Relaxed structures from a DFT study of interstitial H near the interface of SiO2 on the polar faces of Al0.25Ga0.75N

They can include metastable forms and reference structures, such as a clean host or a free molecule. Learned potentials proposed many of the starting structures, and made any amorphous part.

A periodic cell (Al20Ga59H7N75O73Si33, net moment 1 μB), relaxed in r2SCAN:
267
Lattice="11.4786 0 0 -0.4415 11.4701 0 0.8757 -0.6175 24.9292" pbc="T T T"
N 2.272 8.837 0.42
N 8.471 7.18 0.475
N 4.597 11.056 0.56
N 9.376 4.158 0.657
N 6.218 4.896 0.724
N 3.271 5.717 0.695
N 0.133 6.444 0.673
N 5.401 7.928 0.658
N 1.841 0.409 0.847
N 7.196 1.906 0.84
N 1.008 3.396 0.823
N 10.729 9.561 0.811
N 7.758 10.319 0.806
N 10.347 1.137 0.9
N 4.104 2.706 0.94
Ga 8.006 5.407 1.23
Ga 1.893 7.029 1.237
Ga 10.269 7.712 1.206
Ga 4.068 9.294 1.187
Ga 6.767 0.085 1.313
Ga 3.713 0.851 1.269
Ga 11.127 4.7 1.312
Ga 7.193 8.514 1.281
Al 1.022 10.062 1.257
Al 0.565 1.66 1.432
Ga 8.984 2.394 1.374
Ga 2.755 3.981 1.409
Al 4.994 6.174 1.352
Al 9.46 10.856 1.395
Ga 5.884 3.172 1.478
N 3.692 0.865 3.249
N 8.002 5.453 3.217
N 1.943 7.017 3.224
N 10.246 7.724 3.183
N 7.128 8.49 3.228
N 4.075 9.231 3.189
N 1.07 9.988 3.169
N 6.742 0.099 3.263
N 0.597 1.657 3.294
N 8.941 2.416 3.317
N 2.775 4.009 3.342
N 11.139 4.698 3.258
N 4.975 6.225 3.254
N 9.416 10.803 3.268
N 5.876 3.216 3.39
Ga 1.917 0.334 3.842
Ga 0.138 6.488 3.848
Al 5.391 7.996 3.836
Al 2.348 8.764 3.847
Ga 10.749 9.507 3.827
Ga 10.292 1.134 3.887
Ga 7.178 1.883 3.934
Ga 4.087 2.662 3.918
Ga 0.999 3.447 3.924
Ga 9.361 4.219 3.897
Al 6.286 4.984 3.898
Al 3.231 5.759 3.888
Ga 8.486 7.226 3.857
Ga 7.631 10.284 3.868
Ga 4.539 11.031 3.875
N 1.897 0.347 5.787
N 10.281 1.131 5.818
N 9.407 4.231 5.846
N 6.284 4.985 5.798
N 3.2 5.773 5.796
N 0.161 6.462 5.824
N 8.488 7.247 5.808
N 5.376 8.039 5.751
N 2.365 8.745 5.768
N 10.735 9.519 5.771
N 7.586 10.325 5.819
N 4.557 11.025 5.841
N 7.154 1.856 5.87
N 4.074 2.665 5.862
N 0.962 3.462 5.857
Al 6.727 0.1 6.429
Ga 3.654 0.853 6.442
Ga 0.576 1.635 6.429
Ga 8.947 2.413 6.42
Ga 2.747 3.977 6.438
Al 11.148 4.714 6.43
Al 1.896 7.003 6.41
Ga 10.268 7.746 6.418
Ga 7.152 8.523 6.434
Al 4.09 9.273 6.404
Ga 1.018 10.032 6.417
Ga 9.394 10.798 6.391
Ga 5.857 3.197 6.465
Ga 8.04 5.471 6.493
Ga 4.976 6.261 6.481
N 6.72 0.121 8.32
N 8.938 2.407 8.339
N 11.143 4.688 8.318
N 1.905 6.986 8.322
N 4.119 9.262 8.309
N 9.394 10.795 8.316
N 3.612 0.901 8.399
N 0.601 1.598 8.369
N 5.818 3.237 8.429
N 2.778 3.948 8.386
N 10.232 7.759 8.357
N 7.118 8.503 8.391
N 1.015 10.087 8.37
N 7.979 5.444 8.453
N 5.028 6.275 8.505
Ga 10.266 1.117 8.928
Al 4.069 2.684 8.918
Ga 0.092 6.485 8.927
Ga 7.627 10.306 8.939
Al 1.88 0.357 8.995
Ga 7.175 1.91 8.974
Ga 0.988 3.406 8.993
Ga 9.375 4.182 8.997
Ga 3.238 5.719 9.031
Al 5.401 8.077 9.031
Ga 2.334 8.795 8.96
Ga 10.713 9.539 9.007
Ga 4.521 11.064 8.961
Al 6.269 4.956 9.128
Ga 8.473 7.242 9.061
N 10.254 1.138 10.835
N 4.039 2.708 10.774
N 0.133 6.51 10.849
N 1.876 0.385 10.911
N 7.247 1.881 10.919
N 0.931 3.327 10.946
N 9.388 4.12 10.914
N 2.335 8.735 10.9
N 10.675 9.551 10.941
N 7.647 10.32 10.852
N 4.49 11.076 10.937
N 8.471 7.216 11.004
N 5.381 8.327 11.001
N 6.269 4.855 11.133
N 3.145 5.713 11.063
Al 1.839 7.013 11.245
Ga 3.653 0.944 11.331
H 5.135 7.379 11.273
Ga 6.744 0.101 11.485
Al 0.495 1.552 11.5
Al 8.987 2.375 11.528
Ga 11.152 4.707 11.499
Ga 9.383 10.847 11.472
Ga 5.813 2.952 11.567
Ga 2.645 3.817 11.635
Ga 7.263 8.589 11.637
Ga 8.137 5.41 11.692
Ga 10.276 7.765 11.69
Al 3.909 9.436 11.675
Ga 0.965 10.042 11.743
Ga 4.772 5.566 12.074
O 5.175 2.052 13.077
O 11.693 1.133 13.157
O 9.228 2.165 13.232
H 2.893 3.838 13.153
O 11.397 5.141 13.241
H 10.427 7.833 13.21
O 6.891 -0.152 13.25
O 3.197 9.678 13.265
O 8.707 5.262 13.398
O 7.587 8.911 13.411
O 9.101 11.08 13.612
O 5.036 5.923 13.786
Si 10.269 1.144 13.914
Si 7.548 10.414 13.983
Si 10.109 5.235 14.199
Si 5.293 2.245 14.686
O 3.32 7.589 14.806
Si 3.231 9.198 14.819
O 6.459 3.383 14.896
Si 4.169 6.266 15.132
O 3.806 2.657 15.193
O 10.229 3.993 15.228
O 10.132 6.54 15.195
O 3.026 5.138 15.345
O 4.622 9.791 15.333
O 5.664 0.933 15.535
O 10.59 1.448 15.471
O 7.126 10.541 15.542
O 1.217 3.135 15.719
O 1.972 9.537 15.813
Si 2.745 3.642 15.901
Si 11.111 2.911 16.012
O 7.834 5.537 15.986
Si 5.586 10.897 15.977
Si 7.215 4.018 16.182
Si 9.02 6.645 16.348
O 5.13 6.481 16.444
O 8.698 8.24 16.593
O 10.959 9.685 16.705
O 8.238 2.946 16.831
Si 1.036 9.407 17.148
O 6.042 4.197 17.294
Si 9.517 9.383 17.427
O 3.054 3.691 17.468
O 5.303 10.715 17.536
O 10.727 3.029 17.591
Si 5.69 5.696 17.786
O 9.568 6.157 17.794
O 8.603 10.692 17.78
O 1.121 7.952 17.919
Si 9.195 2.925 18.152
O 1.538 10.55 18.211
O 7.019 6.238 18.588
Si 3.186 4.589 18.789
O 4.469 5.586 18.821
O 1.902 5.56 18.916
O 9.952 8.873 18.909
O 9.067 1.559 18.981
Si 8.546 5.752 18.987
Si 5.548 -0.378 19.081
Si 8.576 0.035 19.135
O 8.715 4.14 19.132
O 4.578 0.925 19.207
Si 1.461 7.076 19.265
O 7.026 0.062 19.517
Si 1.776 -0.364 19.731
O 4.567 9.744 19.838
O 2.146 1.195 19.936
O 3.404 3.458 19.904
O 2.692 7.835 19.992
Si 3.615 1.875 20.125
Si 10.082 9.804 20.24
O 11.29 10.857 20.159
O 9.016 6.487 20.34
O 11.689 6.838 20.297
O 8.79 10.739 20.407
Si 3.351 9.123 20.719
O 2.243 10.298 20.793
Si 10.313 7.099 21.099
O 10.239 8.691 21.378
O 4.31 1.912 21.576
O 5.752 -0.259 22.092
O 3.664 8.666 22.254
Si 5.238 1.156 22.627
O 10.174 6.443 22.612
O 6.169 8.623 23.122
O 5.338 4.166 23.218
O 1.55 7.307 23.206
O 8.772 4.102 23.348
O 11.492 4.235 23.262
O 2.742 4.705 23.314
O 6.448 1.924 23.39
O 10.167 1.906 23.356
O 7.411 6.25 23.373
O 8.183 -0.567 23.539
O 1.538 0.882 23.465
O 4.687 6.594 23.507
O 8.75 8.327 23.516
Si 2.682 8.382 23.53
Ga 6.002 10.353 23.509
Ga 1.171 5.567 23.647
O 1.977 9.862 23.641
O 10.324 10.357 23.597
Ga 7.013 3.717 23.71
Si 8.967 6.744 23.662
O 4.122 0.638 23.766
Ga 11.269 0.599 23.848
Si 10.195 3.452 23.768
Si 4.193 5.068 23.82
Si 6.152 7.225 23.808
Si 2.693 -0.06 24.017
Si 8.85 9.855 23.962
H 8.027 1.266 24.743
H 1.915 2.772 24.726
H 11.553 9.032 24.719
H 5.073 2.148 24.857

A periodic cell (Al20Ga59H7N75O73Si33, net moment 1 μB), relaxed in r2SCAN:
267
Lattice="11.4786 0 0 -0.4415 11.4701 0 0.8757 -0.6175 24.9292" pbc="T T T"
N 2.263 8.837 0.418
N 8.458 7.178 0.487
N 4.584 11.053 0.556
N 9.363 4.154 0.654
N 6.207 4.891 0.719
N 3.26 5.715 0.687
N 0.12 6.443 0.665
N 5.391 7.925 0.655
N 1.833 0.41 0.84
N 7.184 1.901 0.838
N 0.995 3.393 0.816
N 10.716 9.558 0.81
N 7.743 10.316 0.81
N 10.335 1.134 0.901
N 4.092 2.698 0.93
Ga 7.994 5.402 1.23
Ga 1.881 7.026 1.227
Ga 10.257 7.708 1.205
Ga 4.058 9.291 1.183
Al 1.01 10.062 1.249
Ga 6.753 0.081 1.314
Ga 3.702 0.846 1.269
Ga 11.115 4.697 1.303
Al 4.983 6.17 1.346
Ga 7.179 8.512 1.285
Al 0.553 1.657 1.428
Ga 8.97 2.39 1.372
Ga 2.745 3.976 1.397
Al 9.446 10.853 1.395
Ga 5.87 3.167 1.472
N 3.68 0.856 3.249
N 7.989 5.445 3.215
N 4.963 6.216 3.249
N 1.929 7.009 3.216
N 10.232 7.717 3.18
N 7.113 8.483 3.23
N 4.062 9.223 3.187
N 1.055 9.983 3.165
N 6.726 0.09 3.265
N 0.582 1.649 3.291
N 8.924 2.407 3.316
N 2.763 3.998 3.332
N 11.125 4.69 3.251
N 9.398 10.796 3.268
N 5.862 3.205 3.385
Ga 1.904 0.329 3.839
Ga 0.122 6.48 3.84
Al 5.377 7.986 3.833
Al 2.334 8.757 3.839
Ga 10.733 9.501 3.82
Ga 10.276 1.125 3.885
Ga 7.161 1.873 3.936
Ga 4.074 2.653 3.916
Ga 0.987 3.44 3.916
Ga 9.348 4.209 3.892
Al 6.274 4.972 3.892
Al 3.215 5.748 3.875
Ga 8.471 7.218 3.854
Ga 7.614 10.276 3.872
Ga 4.525 11.021 3.878
N 5.36 8.023 5.749
N 1.884 0.342 5.786
N 10.26 1.118 5.817
N 0.947 3.452 5.849
N 9.393 4.217 5.841
N 6.274 4.967 5.79
N 3.181 5.755 5.782
N 0.142 6.45 5.814
N 8.472 7.236 5.805
N 2.349 8.734 5.759
N 10.713 9.51 5.764
N 7.564 10.312 5.826
N 4.54 11.009 5.848
N 7.135 1.838 5.875
N 4.061 2.651 5.862
Al 6.707 0.084 6.445
Ga 3.642 0.841 6.446
Ga 0.556 1.628 6.42
Ga 8.927 2.401 6.42
Ga 2.732 3.962 6.436
Al 11.132 4.701 6.424
Al 1.879 6.987 6.392
Ga 10.252 7.736 6.41
Ga 7.134 8.507 6.438
Al 4.075 9.255 6.402
Ga 0.998 10.023 6.399
Ga 9.372 10.786 6.393
Ga 5.843 3.184 6.468
Ga 8.028 5.459 6.487
Ga 4.957 6.236 6.46
N 6.692 0.099 8.345
N 8.913 2.394 8.34
N 11.127 4.673 8.311
N 1.885 6.968 8.297
N 10.218 7.75 8.349
N 4.107 9.226 8.312
N 0.988 10.08 8.346
N 9.362 10.78 8.322
N 3.603 0.883 8.416
N 0.574 1.592 8.358
N 5.806 3.224 8.434
N 2.765 3.928 8.384
N 7.974 5.433 8.446
N 7.093 8.474 8.401
N 5.005 6.226 8.47
Ga 10.24 1.106 8.924
Al 4.062 2.676 8.934
Ga 0.077 6.471 8.912
Ga 2.302 8.78 8.925
Al 1.85 0.347 8.966
Ga 7.154 1.897 8.992
Ga 0.976 3.396 8.996
Ga 9.364 4.166 9
Ga 3.213 5.703 9.021
Al 5.372 7.992 9.012
Ga 10.693 9.53 8.999
Ga 7.6 10.279 8.958
Ga 4.495 11.024 8.98
Al 6.268 4.945 9.121
Ga 8.466 7.227 9.058
N 10.227 1.13 10.83
N 4.041 2.694 10.797
N 0.122 6.494 10.83
N 2.26 8.734 10.845
H 5.625 9.239 10.77
N 1.839 0.387 10.868
N 7.213 1.896 10.934
N 0.946 3.331 10.944
N 9.386 4.101 10.92
N 10.649 9.552 10.936
N 7.599 10.287 10.885
N 3.162 5.749 11.044
N 8.507 7.193 11.004
N 5.366 8.261 10.986
N 4.442 10.995 11.006
N 6.271 4.924 11.117
Al 1.82 7.007 11.231
Ga 3.616 0.918 11.268
Ga 6.707 0.126 11.528
Al 0.48 1.56 11.482
Al 8.967 2.364 11.54
Ga 11.157 4.693 11.497
Ga 9.351 10.844 11.471
Ga 5.795 3.035 11.596
Ga 2.679 3.857 11.657
Ga 8.149 5.394 11.697
Ga 10.301 7.751 11.686
Ga 7.33 8.515 11.704
Al 3.808 9.297 11.718
Ga 0.93 10.06 11.701
Ga 4.872 5.981 11.921
O 11.681 1.075 13.122
O 5.303 2.14 13.132
O 9.238 2.15 13.241
H 2.816 3.81 13.176
O 11.418 5.175 13.224
H 10.457 7.851 13.204
O 6.893 -0.145 13.278
O 3.121 9.122 13.3
O 8.736 5.303 13.406
O 7.583 8.893 13.457
O 5.002 6.283 13.68
O 9.079 11.069 13.67
Si 10.279 1.126 13.921
Si 7.522 10.402 14.021
Si 10.143 5.259 14.202
Si 5.385 2.363 14.729
O 6.48 3.562 14.948
Si 3.213 9.199 14.92
O 4.34 10.323 15.11
O 3.867 2.69 15.203
O 10.28 4 15.206
O 3.157 5.207 15.238
Si 4.335 6.333 15.173
O 10.194 6.552 15.214
O 3.634 7.748 15.436
O 10.677 1.464 15.452
O 7.002 10.466 15.554
O 5.89 1.142 15.654
O 1.287 3.22 15.66
Si 2.817 3.734 15.839
O 1.878 9.53 15.802
Si 5.511 11.031 15.948
Si 11.194 2.935 15.978
O 7.964 5.496 16.074
Si 7.315 3.998 16.262
O 5.383 6.255 16.422
Si 9.105 6.639 16.393
O 8.703 8.217 16.605
O 10.929 9.688 16.719
O 8.359 2.885 16.796
Si 0.999 9.414 17.167
O 3.11 3.814 17.407
Si 9.498 9.373 17.436
O 6.231 4.085 17.477
O 5.165 10.667 17.472
O 10.835 3.016 17.567
O 8.582 10.684 17.747
O 9.683 6.2 17.846
Si 5.821 5.603 17.857
O 1.099 7.972 17.955
Si 9.305 2.892 18.129
O 1.503 10.566 18.22
O 7.122 6.207 18.656
Si 3.232 4.632 18.774
O 4.545 5.589 18.836
O 1.95 5.597 18.933
O 9.926 8.875 18.924
Si 5.513 -0.367 19.018
O 9.152 1.534 18.971
Si 8.656 5.729 19.014
Si 8.571 0.038 19.096
O 8.842 4.117 19.102
O 4.545 0.933 19.163
Si 1.489 7.103 19.288
O 7.003 0.109 19.383
Si 1.746 -0.354 19.743
O 4.574 9.782 19.843
O 2.125 1.203 19.947
O 3.398 3.457 19.851
O 2.732 7.86 19.99
Si 3.601 1.881 20.1
Si 10.049 9.809 20.25
O 11.258 10.866 20.179
O 9.096 6.431 20.392
O 11.744 6.867 20.354
O 8.736 10.726 20.386
Si 3.361 9.156 20.723
O 2.228 10.307 20.794
Si 10.359 7.108 21.142
O 10.223 8.7 21.391
O 4.316 1.918 21.543
O 5.763 -0.248 22.078
O 3.668 8.699 22.262
Si 5.231 1.162 22.607
O 10.216 6.468 22.666
O 6.167 8.626 23.122
O 5.332 4.175 23.206
O 1.559 7.304 23.197
O 8.767 4.108 23.342
O 11.49 4.22 23.262
O 2.733 4.708 23.306
O 6.433 1.931 23.383
O 10.149 1.901 23.357
O 7.411 6.251 23.373
O 8.174 -0.564 23.542
O 1.522 0.883 23.464
O 4.681 6.599 23.502
O 8.737 8.327 23.524
Si 2.679 8.388 23.527
Ga 5.991 10.357 23.501
Ga 1.159 5.567 23.637
O 1.957 9.86 23.645
O 10.311 10.355 23.603
O 4.108 0.636 23.738
Ga 7.005 3.721 23.702
Si 8.967 6.746 23.675
Ga 11.255 0.597 23.848
Si 10.186 3.448 23.764
Si 4.185 5.072 23.811
Si 6.149 7.226 23.803
Si 2.682 -0.06 24.009
Si 8.837 9.855 23.967
H 8.016 1.259 24.742
H 1.899 2.765 24.72
H 11.538 9.031 24.718
H 5.066 2.135 24.848

A periodic cell (Al20Ga59H7N75O73Si33, charge -1), relaxed in r2SCAN:
267
Lattice="11.4786 0 0 -0.4415 11.4701 0 0.8757 -0.6175 24.9292" pbc="T T T"
N 2.27 8.838 0.425
N 8.471 7.176 0.476
N 4.598 11.056 0.566
N 9.376 4.152 0.658
N 6.219 4.89 0.723
N 3.269 5.713 0.694
N 0.131 6.442 0.678
N 5.4 7.927 0.661
N 1.845 0.408 0.847
N 7.2 1.898 0.842
N 1.006 3.388 0.825
N 10.727 9.562 0.822
N 7.761 10.317 0.813
N 10.348 1.129 0.91
N 4.104 2.696 0.933
Ga 8.008 5.404 1.238
Ga 1.892 7.027 1.247
Ga 10.266 7.711 1.22
Ga 4.068 9.293 1.199
Ga 6.77 0.079 1.331
Ga 3.713 0.847 1.29
Ga 11.127 4.694 1.318
Ga 7.194 8.512 1.293
Al 1.021 10.063 1.272
Al 0.566 1.653 1.449
Ga 8.985 2.389 1.389
Ga 2.757 3.973 1.409
Al 4.994 6.169 1.356
Al 9.457 10.851 1.423
Ga 5.883 3.163 1.478
N 8.009 5.449 3.216
N 4.979 6.216 3.25
N 1.941 7.014 3.224
N 10.241 7.724 3.191
N 7.127 8.484 3.232
N 4.075 9.227 3.191
N 1.068 9.986 3.179
N 6.749 0.088 3.273
N 3.692 0.859 3.259
N 0.598 1.646 3.308
N 8.945 2.406 3.326
N 2.777 4 3.335
N 11.141 4.687 3.257
N 9.413 10.794 3.292
N 5.879 3.202 3.383
Al 5.392 7.988 3.847
Ga 1.92 0.327 3.872
Ga 10.293 1.125 3.916
Ga 4.09 2.66 3.933
Ga 1.005 3.441 3.937
Ga 9.364 4.21 3.909
Al 6.294 4.971 3.896
Al 3.232 5.751 3.888
Ga 0.129 6.481 3.852
Ga 8.479 7.224 3.881
Al 2.349 8.762 3.859
Ga 10.752 9.503 3.857
Ga 7.627 10.27 3.906
Ga 4.543 11.028 3.891
Ga 7.18 1.874 3.95
N 5.373 8.029 5.746
N 1.905 0.339 5.814
N 10.284 1.116 5.843
N 9.414 4.216 5.848
N 6.306 4.961 5.776
N 3.197 5.766 5.778
N 0.142 6.453 5.809
N 8.476 7.249 5.827
N 2.368 8.744 5.77
N 10.742 9.515 5.801
N 4.567 11.028 5.842
N 7.162 1.84 5.879
N 4.08 2.664 5.867
N 0.97 3.454 5.863
N 7.582 10.303 5.855
Ga 8.948 2.403 6.443
Al 11.152 4.703 6.438
Al 1.884 6.99 6.394
Ga 10.259 7.739 6.439
Al 4.104 9.273 6.417
Ga 9.388 10.783 6.43
Al 6.731 0.091 6.465
Ga 3.67 0.856 6.464
Ga 0.583 1.632 6.453
Ga 5.868 3.189 6.48
Ga 2.756 3.985 6.47
Ga 8.046 5.462 6.503
Ga 4.988 6.235 6.473
Ga 7.116 8.499 6.509
Ga 1.034 10.02 6.463
N 11.149 4.673 8.317
N 1.837 6.965 8.264
N 4.144 9.31 8.292
N 6.731 0.117 8.354
N 3.633 0.917 8.417
N 0.61 1.595 8.389
N 8.946 2.392 8.359
N 5.843 3.21 8.433
N 2.793 3.967 8.402
N 5.093 6.175 8.411
N 10.209 7.764 8.378
N 1.041 10.075 8.43
N 9.379 10.774 8.359
N 8.018 5.434 8.45
N 7.039 8.464 8.469
Al 4.082 2.708 8.945
Ga 0.077 6.477 8.919
Al 1.914 0.375 8.986
Ga 10.272 1.107 8.951
Ga 7.182 1.901 9.017
Ga 1.019 3.42 9.016
Ga 9.394 4.17 9.008
Ga 2.42 8.702 8.965
Ga 10.716 9.53 9.011
Ga 7.591 10.259 8.988
Ga 4.53 11.059 8.993
Al 6.308 4.934 9.113
Ga 3.278 5.795 9.074
Ga 8.442 7.243 9.094
Al 5.239 7.96 9.183
H 3.668 7.478 9.728
N 4.06 2.714 10.793
N 0.138 6.508 10.841
N 1.919 0.411 10.935
N 10.263 1.133 10.858
N 9.408 4.116 10.922
N 7.635 10.295 10.904
N 7.233 1.911 10.966
N 0.958 3.327 10.954
N 8.507 7.238 11.037
N 2.272 8.748 10.962
N 10.709 9.581 11.001
N 4.497 11.021 10.985
N 6.293 4.931 11.088
N 3.153 5.668 11.128
Al 1.864 6.965 11.222
N 5.35 8.093 11.229
Ga 3.737 0.965 11.402
Ga 1.022 10.085 11.38
Ga 6.744 0.115 11.521
Al 0.51 1.578 11.519
Al 8.99 2.383 11.543
Ga 11.178 4.697 11.493
Ga 9.361 10.852 11.494
Ga 5.801 3.085 11.588
Ga 2.705 3.857 11.703
Ga 8.136 5.412 11.669
Ga 10.296 7.742 11.71
Ga 7.198 8.539 11.703
Al 3.933 9.344 11.735
Ga 4.951 6.221 11.825
O 5.173 2.039 13.068
O 11.723 1.035 13.154
O 9.292 2.17 13.242
H 2.695 3.553 13.202
O 11.401 5.151 13.238
H 10.549 7.878 13.216
O 3.003 9.723 13.245
O 6.915 -0.147 13.286
O 8.71 5.27 13.387
O 7.637 8.906 13.457
O 5.044 6.023 13.655
O 9.114 11.078 13.662
Si 10.305 1.125 13.925
Si 7.562 10.405 14.015
Si 10.108 5.246 14.182
Si 5.296 2.258 14.674
O 3.318 7.632 14.787
Si 3.179 9.232 14.791
O 6.458 3.407 14.86
Si 4.218 6.305 15.006
O 3.817 2.652 15.214
O 10.222 4.016 15.23
O 10.136 6.559 15.177
O 4.584 9.879 15.202
O 3.082 5.162 15.255
O 10.638 1.466 15.472
O 5.702 0.976 15.56
O 7.104 10.525 15.57
O 1.223 3.191 15.688
Si 2.761 3.694 15.842
O 1.967 9.56 15.842
Si 5.558 10.912 15.944
Si 11.127 2.945 15.998
O 7.84 5.555 15.968
Si 7.211 4.038 16.147
Si 9.023 6.663 16.325
O 5.153 6.503 16.362
O 8.702 8.258 16.581
O 10.964 9.694 16.699
O 8.232 2.964 16.801
Si 1.032 9.416 17.168
O 6.039 4.22 17.261
O 3.027 3.768 17.42
Si 9.521 9.398 17.412
O 5.206 10.659 17.488
O 10.726 3.05 17.579
Si 5.684 5.733 17.714
O 8.622 10.719 17.748
O 9.568 6.181 17.778
O 1.113 7.958 17.931
Si 9.187 2.95 18.121
O 1.517 10.556 18.242
O 7.01 6.268 18.541
Si 3.195 4.624 18.756
O 4.462 5.64 18.758
O 9.952 8.903 18.902
Si 5.517 -0.395 19.031
O 9.044 1.584 18.956
O 1.902 5.572 18.961
Si 8.528 5.775 18.955
Si 8.567 0.055 19.092
O 8.7 4.163 19.101
O 4.561 0.916 19.169
Si 1.447 7.089 19.283
O 7.006 0.05 19.424
Si 1.767 -0.343 19.757
O 3.448 3.468 19.843
O 4.555 9.748 19.837
O 2.145 1.218 19.939
O 2.665 7.861 20.015
Si 3.627 1.887 20.094
Si 10.062 9.83 20.238
O 11.283 10.874 20.197
O 8.989 6.504 20.318
O 11.662 6.861 20.298
O 8.77 10.771 20.377
Si 3.343 9.143 20.734
O 2.248 10.33 20.816
Si 10.278 7.114 21.089
O 10.19 8.706 21.37
O 4.336 1.917 21.539
O 5.763 -0.261 22.088
O 3.662 8.677 22.265
Si 5.24 1.155 22.611
O 10.149 6.448 22.597
O 6.164 8.626 23.128
O 5.335 4.167 23.217
O 1.551 7.308 23.209
O 8.768 4.094 23.345
O 11.482 4.247 23.262
O 2.74 4.707 23.311
O 6.445 1.924 23.379
O 10.178 1.906 23.354
O 7.405 6.251 23.375
O 8.185 -0.568 23.541
O 1.533 0.881 23.468
O 4.684 6.595 23.508
O 8.743 8.329 23.526
Si 2.679 8.386 23.542
Ga 6.001 10.357 23.519
O 1.969 9.863 23.644
O 10.322 10.355 23.592
O 4.113 0.643 23.739
Ga 7.01 3.714 23.715
Ga 1.171 5.568 23.657
Si 8.96 6.745 23.667
Si 10.194 3.451 23.772
Si 4.191 5.068 23.824
Si 6.148 7.227 23.814
Ga 11.267 0.594 23.864
Si 2.692 -0.059 24.018
Si 8.852 9.856 23.973
H 8.037 1.253 24.746
H 1.91 2.754 24.729
H 11.548 9.039 24.731
H 5.07 2.129 24.85
